Calculated properties

Within DFT (r2SCAN), TcZr₂H₆ (#139) is found to have a formation enthalpy of -0.41 eV per atom.
Within DFT (r2SCAN), Mg₂SiO₄ (magnesium orthosilicate) (#70) is found to have a total magnetic moment per atom of 0.00 μB/atom.
Within r²SCAN+rVV10, NbAgI₆ (#163) is found to have a mean atomic volume of 35.0 A^3/atom.
Within DFT (r2SCAN), InMg₂Li (#225) is found to have a mean atomic volume of 20.6 A^3/atom.
Within DD-r²SCANH with spin-orbit coupling, CdAs2 (Pna21) is found to have a DD-r2SCANH minimum direct gap minus fundamental gap of 0.01 eV.
Within DFT (r2SCAN), LaAuAs2 (P21/m) is found to have a formation enthalpy of -0.84 eV per atom.
PtRb₂BrCl₃ (#38) was studied in HSEsol, where its mean atomic volume equals 32.8 A^3/atom.
ZnEu₃N (#221) was studied in DFT (r2SCAN), where its mean atomic volume equals 25.1 A^3/atom.
LiBPO4F (P21) (compare: mixture) was studied in PBE against the same mixture, where its energy above the competing phase assemblage with the Perdew-Burke-Ernzerhof functional equals 5 meV/atom.
Rb2LiFeCl6 (P4/mbm) was studied in r²SCAN+U+rVV10, where its calculated smallest direct gap equals 0.44 eV.
Within DFT (r2SCAN), Li12BaCa4 (P-6m2) is found to have a mean atomic volume of 29.7 A^3/atom.
Al₃NiY₃Ge₂ (#189) was studied in DFT (PBE), where its B0 equals 87 GPa.